Calculated properties

| Compound | Symmetry | Method | Average volume per atom [A^3/atom] |
|---|---|---|---|
| tetragonal Co₅NiPt₂ | P4/mmm | r²SCAN | 12.1 |